{"compound": "SnSSe", "space_group": "P2/m, no. 10", "system": "isolated sheet, 1 ML", "method": "HSEsol", "theoretical minimum vertical band gap [eV]": 1.768}
{"compound": "(001) Zn₂AuLa surface", "space_group": "Cmcm, no. 63", "system": "t_film = 6.8 Å", "method": "DFT (r2SCAN)", "electronic DOS in a window of about ±0.2 eV centered on the Fermi energy [states/eV per atom]": 0.526}
{"compound": "Al₂Ga₂Mg", "space_group": "I4/mmm, no. 139", "method": "hybrid DFT (HSE06)", "theoretical band gap [eV]": 0.00}
{"compound": "(100) ordered Ba₀.₅Ca₀.₅Te₂ surface", "space_group": "P4/nbm, no. 125", "system": "t_film = 6.9 Å", "method": "hybrid DFT (HSE06)", "theoretical band gap [eV]": 2.02}
{"compound": "(010) Si₂CGe surface", "space_group": "C2/m, no. 12", "system": "t_film = 3.5 Å", "method": "DFT (LDA)", "work function [eV]": 4.79}
{"compound": "(100) AlCoNb surface", "space_group": "Pnma, no. 62", "system": "t_film = 6.0 Å", "method": "hybrid DFT (HSE06)", "remark": "doubtful: it includes the strain energy of another functional's geometry", "surface energy [J/m2]": 2.54}
{"compound": "HfSc₂Ge₂", "space_group": "P4/mbm, no. 127", "method": "DFT (r2SCAN)", "theoretical band gap [eV]": 0.00}
{"compound": "(110) W₂NbSi₆ surface", "space_group": "I4/mmm, no. 139", "system": "t_film = 9.1 Å", "method": "DFT (PBEsol)", "electronic DOS in a window of about ±0.2 eV centered on the Fermi energy [states/eV per atom]": 0.565}
{"compound": "PbZr₂Sr₂BaO₉", "space_group": "P3m1, no. 156", "method": "mBEEF", "electron effective mass [m₀]": 0.62}
{"compound": "Ru2Rh3Pt4", "space_group": "C2/m", "system": "(100) surface, 10.9 Å film", "method": "HSEsol", "work function [eV]": 5.19}
{"compound": "Ni₅CuTe₈", "space_group": "I-4m2, no. 119", "system": "zinc on the nickel site (Zn_Ni) (4-fold site), 1 out of 10", "method": "DFT (r2SCAN)", "electronic DOS in a window of about ±0.4 eV centered on the Fermi energy [states/eV per atom]": 0.612}
{"compound": "(100) InYSe₃ surface", "space_group": "P2₁/m, no. 11", "system": "t_film = 13.9 Å", "method": "DFT (r2SCAN)", "surface energy [J/m2]": 0.21}
{"compound": "(110) PdRh₅ surface", "space_group": "P4/mmm, no. 123", "system": "t_film = 7.6 Å", "method": "DFT (LDA)", "electronic DOS in a window of about ±0.2 eV centered on the Fermi energy [states/eV per atom]": 1.850}
{"compound": "CoN", "space_group": "F-43m", "method": "DFT (LDA)", "V/N [A^3/atom]": 9.0}
{"compound": "TaZr₂TiSe₈", "space_group": "P2/m, no. 10", "method": "rVV10", "V/N [A^3/atom]": 24.3}
{"compound": "Sc3Ir2Co", "space_group": "Cmmm", "system": "(010) surface, 13.4 Å film", "method": "r²SCAN+rVV10", "electronic DOS in a window of about ±0.2 eV centered on the Fermi energy [states/eV per atom]": 0.545, "spin polarization near the Fermi level [%]": -16.11, "largest local magnetic moment (spin contribution) [Bohr magnetons]": 1.554}